Calculated properties

compound	case	functional	remark	common logarithm of the forward reaction rate coefficient (per second, from the adsorbed state) at 250 °C
amorphous SiO₂ surface with an OH density of 4.1 nm⁻²	reaction O-H* + Ru(PhEt)(Et-chd) → O-Ru(PhEt)(Et-chd·H)* (Ru(PhEt)(Et-chd) = (1-ethyl-1,4-cyclohexadiene)(ethylbenzene)ruthenium) at a full inhibitor layer of trimethoxy(propyl)silane (bound by Si(nPr)(OMe)3 + H* → SiC5H13O2* + CH4O; 2.8 per nm²), 1.45 nm² periodic slab, gas held at 10 Pa	transition-state theory on optB88-vdW//r2SCAN+rVV10	not checked against measurements; a structure isn't fully relaxed; crowded by its periodic images; from a constrained structure, not a true saddle; one patch of a glass that a learned potential made; the slab has a lower form; with estimated vibrations	-47.9